Calculated properties

- monoclinic ordered WSe1.25Te0.75 in Cm, +0.8% biaxial strain in the (100) plane: SevenNet-0+D3(BJ) (machine-learned potential) energy relative to the unstrained cell 1.560 meV/atom, mean in-plane stress, positive in tension 1.407 GPa
- SiGe in P63/mmc: GFN1-xTB (tight binding) density of states within about 0.2 eV of the Fermi level 0.494 states/eV per atom, mean Fermi velocity 6.309 10⁵ m/s, energy relative to the P3m1 structure 363.4 meV/atom